Calculated properties

Formula	Space group	System	Functional	Atomic volume [Å³ per atom]
PtAlIn	P4/nmm	1 + 1 superlattice	GGA-PBEsol	19.2
Ti6HfAl	No. 187	1 + 1 superlattice	r²SCAN	17.7
TiNbAl2	No. 123	2 + 2 superlattice	GGA-PBEsol	16.1
Cu6SiGe	No. 25	1 + 1 superlattice	PET-MAD-S 1.6 (machine-learned potential)	11.9
TaWS4	No. 160	1 + 1 superlattice	rVV10	19.2
VCrN	P-31m	2 + 2 superlattice	r²SCAN	9.9
Ca2ZrSiO6	No. 123	1 + 1 superlattice	SOGGA11-X	11.7
MoWPt4Pd4	No. 10	1 + 1 superlattice	r²SCAN	15.1
LiMgIr4Sn4	No. 11	2 + 2 superlattice	r²SCAN	18.5
Ag4Si2TeSSe4	Cm	1 + 1 superlattice	SevenNet-0+D3(BJ) (machine-learned potential)	23.6
Cr4BC	No. 127	2 + 2 superlattice	GGA-PBEsol	8.9
Ru2P2SeS	No. 2	4 + 4 superlattice	HSE	15.3